Formula  Space group  Method  E$_{form}$ [eV/atom]
YNi$_{8}$In$_{3}$  R3m, no. 160  DFT (r2SCAN)  -0.19